Computed values

1. Co2CrSi (Fm-3m): DFT (PBE) lattice constant a 5.634 angstrom, calculated density 7.351 g/cc, mean nearest-neighbour distance 2.440 angstrom, closest atom–atom distance 2.440 angstrom